Compound; Symmetry; Case; Theory; Conduction band minimum below the vacuum level [eV]
Pb2CdSeTe2; #44; (010)-oriented surface, 12.4 Å thick layer; r2SCAN; 3.98
Ca2PbI6; P-31m; sheet, 2 layers; HSE06+D3; 2.78